Within N12, the (100) facet of Ti2IrSi2 (No. 127) (thickness t = 12.2 Å) is found to have a work function φ of 3.9 eV.
The (110) facet of TiMo2Al (No. 216) (thickness t = 6.6 Å) was studied in DFT-HSE06, where its work function φ equals 4.5 eV.
The (11-20) facet of SrLaPt2As2 (No. 164) (thickness t = 4.3 Å) was studied in DFT-r2SCAN, where its work function φ equals 3.6 eV.
Within DFT-PBEsol, the (100) surface of AuAg2SiSe4 (I-42m) (5.8 Å film) is found to have a work function φ of 5.7 eV.
Within DFT-PBEsol, the (010) facet of CuInGa3 (No. 11) (thickness t = 5.8 Å) is found to have a work function φ of 4.5 eV.
A (001)-oriented film of CaIn2Ir4Sn4 (slab thickness of about 14 Å, indexed in the ordered cell, Sn atoms nearest the surface replaced with Si) was studied in DFT-PBEsol, where its work function φ equals 4.8 eV.
Within DFT-PBEsol, the (001) surface of HfCoSi2 (Cmcm) (13.6 Å film) is found to have a work function φ of 4.5 eV.
Within SOGGA, the (100) facet of YNbSi (No. 129) (thickness t = 9.9 Å) is found to have a work function φ of 3.6 eV.
Within DFT-PBEsol, the (110) facet of Mn2FePdNi2 (No. 99) (thickness t = 5.8 Å) is found to have a work function φ of 4.6 eV.
The (10-10) facet of LaAgAl4Ge2 (No. 166) (thickness t = 3.7 Å) was studied in DFT-r2SCAN, where its work function φ equals 4.3 eV.
The (110) facet of V5Mo4Rh (No. 123) (thickness t = 8.6 Å) was studied in r²SCAN+SOC, where its work function φ equals 4.7 eV.
Within DFT (LDA), the (101) facet of Mo2Pd3 (No. 139) (thickness t = 8.1 Å) is found to have a work function φ of 4.6 eV.
Within DFT-PBEsol, the (010) facet of Au3Ag4 (No. 71) (thickness t = 8.2 Å) is found to have a work function φ of 4.7 eV.
The (10-11) facet of CoPd (No. 166) (thickness t = 9.1 Å) was studied in DFT-HSE06, where its work function φ equals 4.5 eV.
Within r²SCAN+SOC, the (110) facet of Y2HfP3 (No. 139) (thickness t = 13.6 Å) is found to have a work function φ of 3.4 eV.
Within DFT-PBEsol, a (101)-oriented film of YAuBi2 (thickness ≈ 8 Å, indexed as {112} in the underlying tetragonal cell) is found to have a work function φ of 4.2 eV.
A (0001) film of BaSn3 (about 8 Å thick) was studied in DFT-PBEsol, where its work function φ equals 3.6 eV.
Within r²SCAN+rVV10, the (111) surface of VPd3 (Pm-3m) (11.1 Å film) is found to have a work function φ of 4.7 eV.
The (10-10) facet of MnNi5 (No. 189) (thickness t = 14.8 Å) was studied in DFT-r2SCAN, where its work function φ equals 4.2 eV.
Within r²SCAN+SOC, the (100) facet of BaAu3Si (No. 107) (thickness t = 4.7 Å) is found to have a work function φ of 3.4 eV.
The (110) facet of In5Sn6 (No. 12) (thickness t = 5.4 Å) was studied in DFT-r2SCAN, where its work function φ equals 4.3 eV.
Within DFT-HSE06, the (110) facet of TiRuIrAl (No. 216) (thickness t = 10.7 Å) is found to have a work function φ of 4.5 eV.
Within r²SCAN+rVV10, the (110) facet of Pd2NiAu (No. 123) (thickness t = 3.9 Å) (remark: doubtful: the run may have ended in a false, metastable or unconverged electronic or spin state) is found to have a work function φ of 5.2 eV.
A (001)-oriented film of Mg6Pt5Ag (thickness ≈ 14 Å, indexed as {101} in the underlying tetragonal cell, Zn substituted for the outermost Mg) was studied in DFT-PBEsol, where its work function φ equals 4.8 eV.
Within DFT-r2SCAN, the (10-10) facet of Nb2RuAl3 (No. 194) (thickness t = 8.9 Å) is found to have a work function φ of 4.0 eV.
A (100) film of Au4Ag5In (about 7 Å thick (on the ordered crystal's own axes), with Pt for the outermost Ag) was studied in TM (remark: doubtful), where its work function φ equals 5.0 eV.
Within r²SCAN+D3(BJ)+SOC, the (100) facet of YScGa (No. 129) (thickness t = 12.7 Å) is found to have a work function φ of 3.0 eV.
The (0001) surface of NbNi3 (P63/mmc) (8.5 Å film) was studied in MS-PBEl, where its work function φ equals 4.7 eV.
Within DFT-r2SCAN, a (101)-oriented film of V5W4Ru (~9 Å slab cut parallel to {510} of the cubic parent structure, with Cr occupying the outermost V sites) (remark: doubtful) is found to have a work function φ of 4.0 eV.
Within DFT (LDA), N substituting for O in a sheet of OsTlOCl4 (1 in 4) is found to have a work function φ of 6.6 eV.
The (100) surface of Zr2CoNi (P21/m) (9.8 Å film) was studied in DFT (LDA), where its work function φ equals 3.9 eV.
The (110) facet of MgRhNiIn (No. 216) (thickness t = 8.8 Å) was studied in DFT-HSE06, where its work function φ equals 4.3 eV.